| Compound | Case | Functional | Remark | Log10 of the uptake rate on Mo(110) over that on SiO2 (150 °C) | Log10 of the uptake rate on Mo(110) over that on SiO2 (250 °C) | Log10 of the uptake rate on Mo(110) over that on SiO2 (350 °C) |
|---|---|---|---|---|---|---|
| clean Mo(110) vs. amorphous SiO2 with 4.1 OH/nm² | initial uptake of (diisopropylamino)silane with no inhibitor, precursor gas at 10 Pa | transition-state theory on rev-vdW-DF2//r²SCAN+rVV10 (no better than guessing on published processes) | this method missed its lab check on sticking probabilities; first steps on ideal surfaces, not a film's selectivity; one patch of a glass that a learned potential made; the reference surface relaxed to a lower form; the slab has a lower form; this approach missed its lab check on selectivity; uptake on Mo(110) may be too high | 0.1 | 1.0 | 1.9 |